Simulation summary

We ran transition-state theory on optB88-vdW//r2SCAN+rVV10 on the reaction O-H* + HfCp2Cl2 → O-Hf(C5H5)2Cl* + HCl (HfCp2Cl2 = dichlorobis(cyclopentadienyl)hafnium) on a-SiO₂ (4.1 OH/nm²) (1.45 nm² cell, gas at 10 Pa) (remark: r2SCAN+rVV10 missed its lab check on sticking probabilities; a lower path may exist; one patch of a glass that a learned potential made; the adsorbed and transition states count from slightly different forms of the surface; the slab has a lower form) and found that its Arrhenius activation energy of the reaction from the adsorbed state at 250 °C is 0.95 eV and its log10[k(250 °C)/s⁻¹] for the adsorbed precursor state reacting is 2.1.
When the reaction C6H6 → C6H5* + H* (by C-H scission) on Ru (0001), bare (1.01 nm² cell, gas at 10 Pa) is calculated with transition-state theory on rev-vdW-DF2//r2SCAN+rVV10 (remark: this method missed its lab check on sticking probabilities), the Arrhenius activation energy of the reaction from the adsorbed state at 250 °C is 0.72 eV, the log10[k(250 °C)/s⁻¹] for the adsorbed precursor state reacting is 6.0, the common logarithm of the rate coefficient for the reverse process (per second) at 250 °C is 8.4 and the log10 of the reaction probability at 250 °C is 0.0.
We ran transition-state theory on HSE06-D3(BJ)//r2SCAN+rVV10 on the reaction N-H* + MoO2Br2 → N-MoO2Br* + HBr at a full inhibitor layer of acetylacetone (enol) (bound by Hacac + NH2* → C5H7O2* + NH3; 3.4 per nm²) on amorphous Si₃N₄, surface groups: 4.3 NH₂/nm² + 4.3 NH/nm² (1.16 nm² cell, gas at 10 Pa) (remark: not checked against measurements; a higher saddle may lie on the way; an unconfirmed saddle; its edge-sharing tetrahedra may be unusually reactive; one patch of a glass that a learned potential made; the slab has a lower form; with estimated vibrations) and found that its Arrhenius activation energy of the reaction from the adsorbed state at 400 °C is 2.38 eV, its log10[k(400 °C)/s⁻¹] for the adsorbed precursor state reacting is -4.6 and its log10 of the reaction probability at 400 °C is -14.4.
We ran transition-state theory on optB88-vdW//r2SCAN+rVV10 on the reaction WCl5 → WCl4* + Cl* at a full inhibitor layer of bis(dimethylamino)dimethylsilane (bound by SiMe2(NMe2)2 → SiC4H12N* + C2H6N*; 1.3 per nm²) on bare W(110) (1.48 nm² cell, gas at 10 Pa) (remark: not checked against measurements; from a constrained structure, not a true saddle; the adsorbed precursor is ionized, so this holds only at about one per cell; the rate leaves out the wait in a deeper state, so may be far too fast; the top may be a constrained point on the way into the layer; with estimated vibrations) and found that its Arrhenius activation energy of the reaction from the adsorbed state at 400 °C is 0.41 eV and its log10[k(400 °C)/s⁻¹] for the adsorbed precursor state reacting is 9.9.